{"formula": "pristine RuO2(110)", "case": "ordered monolayer of the alcohol C12H26O (R-OH → RO* + H*, R = dodecyl, H* on a surface anion), 5.1 molecules/nm², 2 per cell", "xc": "rev-vdW-DF2", "remark": "r2SCAN+rVV10's magnetism here may be an artefact; protons moved, so the layer isn't quite the equation's product; without spin, though the layer may be magnetic", "gauche defect count of the molecular tails [per cell]": 0, "mean number of adsorbate–substrate bonds [per molecule]": 1, "mean molecule–substrate oxygen–ruthenium bond distance [Å]": 2.12}
{"formula": "NiSi2", "sg": "Fm-3m", "case": "Al migration by the vacancy mechanism, on Si's site, paired with a vacancy of Si", "xc": "RPBE on r2SCAN geometries", "remark": "not checked against measurements", "solute–vacancy binding energy (positive = attractive) [eV]": -0.08}
{"formula": "Ta", "sg": "Im-3m, No. 229", "case": "under uniaxial tension along [110], all other stress components relaxed", "xc": "RPBE", "remark": "past the first instability in r2SCAN", "tensile stress (true) at 7.5% extension [GPa]": 10.5}
{"formula": "amorphous In-Ga-Zn-O (In:Ga:Zn = 3:2:1)", "case": "Ga atom (bonded to 4 O; 2.45 Å from the defect) at an O vacancy (charge 0; the missing O was bonded to 1 In, 1 Ga and 1 Zn; nearest metals In at 1.8 Å, Ga at 2.5 Å, Zn at 2.6 Å, Zn at 2.7 Å and In at 3.3 Å)", "xc": "DFT-r2SCAN", "remark": "such values missed their lab check; a learned potential made the glass; it may ionize in a larger cell", "C_Q(⁷¹Ga) [MHz]": 29.5, "EFG asymmetry parameter η": 0.22}
{"formula": "aqueous [Sn(C6H4O2)2(H2O)2] complex", "case": "octahedral, singlet, ligand bound by 4 phenolic O; ligand, in any protonation state: catecholate", "xc": "B3LYP-D4/C-PCM with 12 explicit outer waters", "average bond distance between Sn and the ligand's phenolic O [Å]": 2.066, "average Sn–Ow bond distance [Å]": 2.142, "number of solute–H···OH₂ hydrogen bonds to the outer waters": 4, "number of solute–outer water hydrogen bonds with the solute as acceptor": 4}
{"formula": "MoP", "sg": "P-6m2, No. 187", "case": "rhodium diffusing by the vacancy mechanism, substitutional on the P site, paired with V_P", "xc": "PBEsol on r2SCAN geometries", "remark": "not checked against measurements; the host rearranges differently round the pair and the lone vacancy", "solute–vacancy binding energy (positive = attractive) [eV]": 0.38}
{"formula": "Mo solute occupying a host-atom site in the Σ5 (310)/[001] symmetric tilt GB of fcc Cu", "case": "0 K tensile test normal to the GB at fixed cross section, one Mo solute per 0.20 nm² of GB, bicrystal model with 40 sites, 3.6 Å smallest width and 12 Å GB spacing, elongation relative to the clean bicrystal, tension positive", "xc": "DFT-r2SCAN", "axial stress at an applied strain of 0% [GPa]": -0.7, "axial stress at an applied strain of 3% [GPa]": 4.8, "axial stress at an applied strain of 6% [GPa]": 9.4, "axial stress at an applied strain of 9% [GPa]": 13.3, "axial stress at an applied strain of 12% [GPa]": 16.3, "axial stress at an applied strain of 15% [GPa]": 18.6}
{"formula": "monoclinic HfO2", "sg": "P21/c", "case": "La on Hf's site next to interstitial Cu, net spin 1 μB at charge -1 and 0 μB at charge -2", "xc": "DD-r2SCAN", "remark": "one charge is never the lowest (negative U); such values missed their lab check", "E(q = -1, Req of q = -2) − E(q = -1, Req of q = -1) [eV]": 1.04, "SHR in charge state -1, from the geometry of charge state -2": 29, "ħω_eff, charge state q = -1, along the -1/-2 configuration coordinate [meV]": 30, "E(q = -2, Req of q = -1) − E(q = -2, Req of q = -2) [eV]": 1.00, "SHR in charge state -2, from the geometry of charge state -1": 26, "ħω_eff, charge state q = -2, along the -1/-2 configuration coordinate [meV]": 31}